With DFT (PBEsol), we obtain for K6OTe2 (Fm-3m) a bulk modulus B of 14 GPa.
With HSE06 hybrid DFT, we obtain for tetragonal VMnCd (I4mm, tetragonal) a bulk modulus B of 153 GPa.